Q: What does r2SCAN+SOC give for a substitutional Ca impurity at the Ba site in Ba6IrPt2 [R-3, no. 148] (1 in 24)?
A: The electronic DOS in a window of about ±0.4 eV centered on the Fermi energy is 0.632 states/eV per atom.

Q: What does MACE-MPA-0 (machine-learned potential) give for a Ta2MnFe(110) slab [P4/mmm, no. 123] (6.4 Å film)?
A: The E_surf is 2.35 J/m2.

Task: estimate the r2SCAN+D3(BJ) result for a free-standing 2D crystal of VSn4Se10 [C2/m, no. 12] (2 layers) (remark: doubtful: the cells may differ in a second way, such as a distortion that only some of them made, so their differences needn't come from the stated change).
Answer: maximum atom-resolved spin moment 1.314 μB

Task: estimate the GGA-PBEsol result for Au substituting for Ag (5-fold site) in Ag2S2O7 [P-1] (1 in 8).
Answer: length of lattice vector a 6.655 angstrom, lattice parameter b 7.178 angstrom, unit cell dimension c 7.195 angstrom, average nearest-neighbor distance at the 5-coordinate dopant site 2.552 angstrom and ΔV_atom/V_atom 3.828 %

Task: estimate the r2SCAN meta-GGA result for a Hg3Se2Te(010) slab [Cc, no. 9] (20.0 Å film).
Answer: E_surf 0.16 J/m2

Task: estimate the HSE06 hybrid DFT result for the (110) surface of Ta8Ni [I4/mmm] (13.5 Å film) (remark: doubtful: it includes the strain energy of another functional's geometry).
Answer: E_surf 2.86 J/m2

Task: estimate the HSE06 hybrid DFT result for a HfGeSe(100) slab [P4/nmm, no. 129] (11.1 Å film) (remark: doubtful: the gap is so narrow that the bands may be crossed or inverted).
Answer: calculated minimum direct energy gap 0.167 eV

Task: estimate the r2SCAN meta-GGA result for a neutral O-site vacancy (4-fold site) in ScNiAlO4 [Imma, no. 74] (28-atom cell, from the pure elements) (remark: not the ground state).
Answer: formation energy 6.45 eV

Task: estimate the HSE06 hybrid DFT result for a substitutional In impurity at the B site in RbBC4N4 [I4_1/a, no. 88] (1 in 4) (remark: doubtful: it includes the strain energy of another functional's geometry).
Answer: substitution energy 2.04 eV

Q: What does r2SCAN+rVV10+SOC give for a substitutional Cd impurity at the Ga site in BaCaZn2Ga2 [P-3m1, no. 164] (1 in 8)?
A: The electronic DOS in a window of about ±0.4 eV centered on the Fermi energy is 0.466 states/eV per atom.

Q: What does HSE06 hybrid DFT give for neutral interstitial F in Ba4SrTe5 [R-3m, no. 166] (30-atom cell, from the pure elements) (remark: doubtful: it includes the strain energy of another functional's geometry)?
A: The formation energy is -2.39 eV.

Q: What does GGA-PBEsol give for a FeIr3Ga2(101) slab [P4/mmm, no. 123] (11.4 Å film)?
A: The electronic DOS in a window of about ±0.2 eV centered on the Fermi energy is 0.552 states/eV per atom, the spin polarisation of the electronic states near the Fermi level is -28.50 % and the maximum atom-resolved spin moment is 3.111 μB.